Calculated properties

hexagonal Zr4AlN3 (#194) / PBE / calculated band gap Eg: 0.00 eV
A-type Y2O3, +0.5% (0001) biaxial strain / PET-OMat-S (machine-learned potential) / strain-induced change in total energy: 0.578 meV atom⁻¹ / half-trace of the in-plane stress tensor (compression negative): 1.320 GPa
tetragonal MgAg3 (#139) / WC / density of states N(E) averaged over approximately EF ± 0.2 eV: 0.275 states/eV per atom / ⟨vF⟩: 12.79 10⁵ m/s
TaVO5 (Cm) / PBE / effective mass of electrons: 3.49 mₑ